With r2SCAN, we obtain for monoclinic SrSi(PO4)2 in C2/m a static permittivity of 9.2.

With r2SCAN+U, we obtain for goethite (FeO(OH)) an energy of formation of -1.49 eV per atom. In the lab, it shows a formation enthalpy of -133.6 kcal/mol (α, goethite).

Calculations on rhombohedral NaDySe2 in R-3m with r2SCAN+rVV10 yield a mean on site force constant (Na) of 31 N/m, a mean on site force constant (Dy) of 126 N/m and a mean on site force constant (Se) of 95 N/m.

With r2SCAN, we obtain for ErS2 in P21/c a strongest infrared line of 205 cm-1, a strongest infrared line's intensity of 297 km/mol, a total infrared intensity of 1203 km/mol and a highest polar longitudinal frequency of 314 cm-1.

With r2SCAN, we obtain for tetragonal ordered ZnGe0.5Si0.5N2 in I-42m (T/K = 600) a lattice thermal conductivity within one 100 nm grain (a) of 13 W/(m K), a lattice thermal conductivity within one 100 nm grain (b) of 13 W/(m K) and a lattice thermal conductivity within one 100 nm grain (c) of 9.4 W/(m K).

With r2SCAN with spin–orbit coupling, we obtain for cubic Ca3Pb in Pm-3m (remark: The undoped crystal's own electrons and holes change the coefficient by 10 μV/K or more up to 10²⁰ per cm³ at 300 K, up to 10²¹ at 600 K and up to 10²¹ at 900 K, and the second set's often at heavier doping and lower temperature too. Those values, of which some even have their sign reversed, hang on the overlap, and on giving electrons and holes the same relaxation time. r2SCAN can close a real gap. HSE06 gives these bands no gap) a undoped Seebeck coefficient (300 K) of -15 μV/K, a undoped Seebeck coefficient (600 K) of -23 μV/K and a undoped Seebeck coefficient (900 K) of -35 μV/K.

With r2SCAN and r2SCAN+rVV10, we obtain for monoclinic ordered CdSnAs0.5P1.5 in C2 a highest polar longitudinal frequency of 353 cm-1.

Calculations on holes in monoclinic Ca3AlN3 in P2_1/c with r2SCAN with spin–orbit coupling (remark: The holes are so heavy that they may hop rather than move in bands, which the calculation assumes) yield a Seebeck coefficient at 300 K (doping 1e+18 per cm³) of 743 μV/K, a Seebeck coefficient at 300 K (doping 1e+19 per cm³) of 544 μV/K, a Seebeck coefficient at 300 K (doping 1e+20 per cm³) of 347 μV/K and a Seebeck coefficient at 300 K (doping 1e+21 per cm³) of 156 μV/K.

With r2SCAN, we obtain for Zn2InPN4 in Pmn21 an elastic constant (C11) of 313 GPa, an elastic constant (C12) of 136 GPa, an elastic constant (C13) of 109 GPa, an elastic constant (C22) of 287 GPa, an elastic constant (C23) of 92.9 GPa and an elastic constant (C33) of 356 GPa.

With r2SCAN, we obtain for tetragonal Nb5Si3 in I4/mcm a highest mode slope of 4.4 cm-1/GPa, a highest mode Gruneisen parameter of 2.11, a least Gruneisen parameter of modes from 50 cm-1 of 1.1 and a bulk modulus of 199 GPa.

Calculations on orthorhombic AgPSe in Pnma with r2SCAN with spin–orbit coupling (remark: The undoped crystal's own electrons and holes change the coefficient by 10 μV/K or more up to 10²⁰ per cm³ at 300 K, up to 10²⁰ at 600 K and up to 10²¹ at 900 K, and the second set's often at heavier doping and lower temperature too. Those values, of which some even have their sign reversed, hang on the overlap, and on giving electrons and holes the same relaxation time. r2SCAN can close a real gap. HSE06 gives these bands a gap of 0.02 eV) yield a undoped carriers of each sign (300 K) of 1.5e+20 per cm³, a undoped carriers of each sign (600 K) of 2.3e+20 per cm³ and a undoped carriers of each sign (900 K) of 3.2e+20 per cm³.

Calculations on orthorhombic Ho2NiSn6 in Cmmm with r2SCAN yield a resistivity at 300 K of 18.0 μΩ cm.